DFT results

Bi$_{2}$GaS$_{4}$Cl in C2/m, #12, at p = 1.5 GPa
functional: DFT (PBEsol)
remark: doubtful: it relaxed to a cell whose proportions differ from the given one's by over 8%
m$_{e}$*: 0.25 mₑ

Sr$_{2}$PbB$_{3}$P$_{3}$O$_{15}$ in C2, #5, uniaxial strain ε = +2% along [100]
functional: DFT (PBEsol)
remark: doubtful
m$_{e}$*: 2.63 mₑ

tetragonal strontium tin oxide in I4/mcm, #140
functional: r2SCAN meta-GGA
m$_{e}$*: 0.30 mₑ

InB$_{3}$N$_{4}$ in Amm2, #38, under biaxial strain of +1.5% in the (010) plane
functional: mTASK
m$_{e}$*: 0.39 mₑ

Na$_{2}$TaNbO$_{6}$ in Imm2, #44
functional: r2SCAN meta-GGA
m$_{e}$*: 0.48 mₑ

C$_{5}$H$_{4}$N$_{2}$O$_{2}$ in P2$_{1}$/m, #11, at p = 2 GPa
functional: r²SCAN+rVV10
remark: doubtful
m$_{e}$*: 2.92 mₑ

Ba4Au2SbP in P2/m
functional: DFT (PBEsol)
remark: doubtful
m$_{e}$*: 0.22 mₑ

Al6Ge5 in R-3c
functional: r²SCAN+D3(BJ)
m$_{e}$*: 0.21 mₑ